Computed values

| crystal | space group | method | remark | result |
|---|---|---|---|---|
| AuCu3-type YIn$_{3}$ | Pm$\bar{3}$m, cubic | DFT-r2SCAN | doubtful | average Fermi velocity 7.548 10⁵ m/s |
| DyBi2O4Br | P4/mmm | rSCAN | doubtful: it includes the strain energy of another functional's geometry | formation energy -2.21 eV per atom |